[r2SCAN meta-GGA] Ba2CuF6 [I4/mmm]: zz component of the Ba electric-field-gradient tensor in its principal axis system = 0.85 ×10²¹ V/m², η_Q(Ba) = 0.05, Ba quadrupolar coupling magnitude = 4.87 MHz, highest pure quadrupole resonance frequency of barium = 2.44 MHz, zz component of the Cu electric-field-gradient tensor in its principal axis system = 21.4 ×10²¹ V/m², η_Q(Cu) = 0.09
[r2SCAN meta-GGA] SrCaNi10 [Pmmm]: average QTAIM charge of Sr = 1.29 e, average QTAIM charge of Ca = 1.36 e, average QTAIM charge of Ni = -0.27 e
[r2SCAN meta-GGA] Y2PdZn [P21/m]: reflectance at 450 nm = 44 %, reflectance at 550 nm = 55 %, reflectance at 633 nm = 61 %, reflectance at 650 nm = 62 %
[r2SCAN meta-GGA] BaIrF6 [R-3m]: E_f = -2.7 eV atom⁻¹
[r2SCAN meta-GGA] Ti3C2 MXene [P6_3/mmc]: optical absorption per unit volume of a small spherical particle in water between 400 and 700 nm = 14 μm²/μm³, optical absorption per unit volume of a small spherical particle in water between 700 and 1350 nm = 5.3 μm²/μm³
[r2SCAN+rVV10] Y8Sn3AsTe4 [R-3m]: optical absorption per unit volume of a small spherical particle in water between 400 and 700 nm = 14 μm²/μm³, optical absorption per unit volume of a small spherical particle in water between 700 and 1350 nm = 5.6 μm²/μm³
[r2SCAN+rVV10] C22H8F8I4 [P-1]: hole effective mass m_h* at 7° from [100] = 2.2 m₀, m_h* at 10° from [01−1] = 7.7 m₀
[r2SCAN meta-GGA] ScNi6Sn6 [P6/mmm]: Fermi-level DOS including spin-orbit effects = 0.42 per eV per atom